First-principles data

CsLa2CuS4 (Cmcm) was studied in r2SCAN+rVV10 shifted to the HSE06 gap, where its refractive index at long wavelengths equals 2.35, its electronic permittivity equals 5.50, its refractive index at 589 nm equals 2.51, its birefringence at long wavelengths equals 0.125, its birefringence at 589 nm equals 0.167 and its onset of direct absorption at 1 per μm equals 3.19 eV.
C5H6N2O5 (P-1) was studied in r2SCAN+rVV10 shifted to the HSE06 gap, where its refractive index at long wavelengths equals 1.75, its electronic permittivity equals 3.06, its refractive index at 589 nm equals 1.80, its birefringence at long wavelengths equals 0.523, its birefringence at 589 nm equals 0.609 and its Abbe number equals 16.
K8(H6TeO6)(P8O24)·2H2O (P-1) was studied in r2SCAN shifted to the HSE06 gap, where its refractive index at long wavelengths equals 1.52, its electronic permittivity equals 2.32, its refractive index at 589 nm equals 1.53, its birefringence at long wavelengths equals 0.032, its birefringence at 589 nm equals 0.032 and its Abbe number equals 78.
Within r2SCAN+rVV10 shifted to the HSE06 gap, C20H15NS (P21) is found to have a refractive index at long wavelengths of 1.92, an electronic permittivity of 3.70, a refractive index at 589 nm of 2.03, a birefringence at long wavelengths of 0.387, a birefringence at 589 nm of 0.497 and a Abbe number of 9.9.
K2MgSe4Sn (I-42m) was studied in r2SCAN+rVV10 shifted to the HSE06 gap, where its refractive index at long wavelengths equals 2.28, its electronic permittivity equals 5.20, its refractive index at 589 nm equals 2.43, its birefringence at long wavelengths equals 0.165, its birefringence at 589 nm equals 0.198 and its Abbe number equals 10.
Within r2SCAN+rVV10 shifted to the HSE06 gap, EuKPS4 (P21/m) is found to have a refractive index at long wavelengths of 2.10, an electronic permittivity of 4.40, a refractive index at 589 nm of 2.24, a birefringence at long wavelengths of 0.083, a birefringence at 589 nm of 0.141 and an onset of direct absorption at 1 per μm of 2.31 eV.
Within r2SCAN+rVV10 shifted to the HSE06 gap, C14H17BrN2 (P21) is found to have a refractive index at long wavelengths of 1.74, an electronic permittivity of 3.03, a refractive index at 589 nm of 1.78, a birefringence at long wavelengths of 0.155, a birefringence at 589 nm of 0.172 and a Abbe number of 27.
Within r2SCAN+rVV10 shifted to the HSE06 gap, C11H12NO5P (P21) is found to have a refractive index at long wavelengths of 1.68, an electronic permittivity of 2.84, a refractive index at 589 nm of 1.71, a birefringence at long wavelengths of 0.187, a birefringence at 589 nm of 0.203 and a Abbe number of 34.
Within r2SCAN shifted to the HSE06 gap, F4KNaO2W (P4/nmm) is found to have a refractive index at long wavelengths of 1.61, an electronic permittivity of 2.58, a refractive index at 589 nm of 1.63, a birefringence at long wavelengths of 0.336, a birefringence at 589 nm of 0.374 and a Abbe number of 32.
CsH6PbRh (P3m1) was studied in r2SCAN shifted to the HSE06 gap, where its refractive index at long wavelengths equals 2.18, its electronic permittivity equals 4.74, its refractive index at 589 nm equals 2.31, its birefringence at long wavelengths equals 0.279, its birefringence at 589 nm equals 0.367 and its Abbe number equals 10.
Within r2SCAN+rVV10 shifted to the HSE06 gap, I10NiY6 (P-1) is found to have a refractive index at long wavelengths of 2.74, an electronic permittivity of 7.49, a refractive index at 589 nm of 2.16, a birefringence at long wavelengths of 0.127, a birefringence at 589 nm of 0.338 and an onset of direct absorption at 1 per μm of 0.99 eV.
Within r2SCAN shifted to the HSE06 gap, zinc(II) nitrate (R-3) is found to have a refractive index at long wavelengths of 1.70, an electronic permittivity of 2.89, a refractive index at 589 nm of 1.73, a birefringence at long wavelengths of 0.054, a birefringence at 589 nm of 0.056 and a Abbe number of 38.